| Crystal | Space group | Theory | Atomic volume [Å3/atom] |
|---|---|---|---|
| Sr4MgAsP7 | Cm | DFT (PBEsol) | 24.3 |